interstitial N impurity at the asymmetric Σ75 grain boundary (3 -4 0)/(2 -11 10) of bcc Mo, misorientation angle 52.2°, 147 sites prescreened with a machine-learned potential, this one at rank 3 from the most stable, 0.67 solute atoms per square nanometre / r²SCAN + Landauer transport (remark: this method missed its lab check on pure metals' clean boundaries) / added area-specific resistance vs. the undoped boundary: 0.014 fΩ m² / RA product: 0.958 fΩ m² / mean electron reflectance with the (3 -4 0) grain as the incident side: 53.4 % / mean electron reflectance with the (2 -11 10) grain as the incident side: 52.7 % / conductance per area from the Landauer formula: 0.5533 ×10¹⁵ S/m²
H at the Σ11 (113)[1-10] STGB in fcc Cu, interstitial solute, 1.18×10¹⁴ atoms/cm² / r²SCAN + Landauer transport (remark: this method missed its lab check on pure metals' clean boundaries; may not be converged) / added area-specific resistance vs. the undoped boundary: 0.0207 fΩ m² / RA product: 0.0857 fΩ m² / average probability of electron reflection: 8.86 % / conductance per area from the Landauer formula: 1.034 ×10¹⁵ S/m²
H at the (20-21)[1-210] symmetric tilt boundary in hexagonal close-packed Ru, interstitial solute, 4.18×10¹⁴ atoms/cm² / r²SCAN + Landauer transport (remark: this method missed its lab check on pure metals' clean boundaries; may not be converged) / added area-specific resistance vs. the undoped boundary: 0.018 fΩ m² / RA product: 0.484 fΩ m² / average probability of electron reflection: 42.1 % / conductance per area from the Landauer formula: 0.8701 ×10¹⁵ S/m²
W substituting for Al at the Σ3 (112)[1-10] symmetric tilt grain boundary in CsCl-type RuAl, 1.15 solute atoms per nm² / LAK + Landauer transport (remark: the same calculation in r2SCAN missed its lab check on pure metals' clean boundaries; may not be converged) / added area-specific resistance vs. the undoped boundary: 0.045 fΩ m² / RA product: 0.742 fΩ m² / average probability of electron reflection: 50.3 % / conductance per area from the Landauer formula: 0.6779 ×10¹⁵ S/m²
interstitial H at the Σ9 (221)[1-10] symmetric tilt grain boundary in CsCl-type NiAl, 4.06 solute atoms per nm² / LAK + Landauer transport (remark: the same calculation in r2SCAN missed its lab check on pure metals' clean boundaries; a lower structure may exist; may not be converged) / added area-specific resistance vs. the undoped boundary: 0.020 fΩ m² / RA product: 1.20 fΩ m² / average probability of electron reflection: 56.0 % / conductance per area from the Landauer formula: 0.4662 ×10¹⁵ S/m²
nitrogen-containing Σ = 3 (111)[1-10] symmetrical tilt (coherent twin) boundary in face-centred cubic Rh, interstitial solute, 3.2×10¹⁴ atoms/cm² / r²SCAN + Landauer transport (remark: this method missed its lab check on pure metals' clean boundaries; the solute hardly binds there; the solute's site lies off the boundary plane; may not be converged) / added area-specific resistance vs. the undoped boundary: 0.119 fΩ m² / RA product: 0.192 fΩ m² / average probability of electron reflection: 29.9 % / conductance per area from the Landauer formula: 1.551 ×10¹⁵ S/m²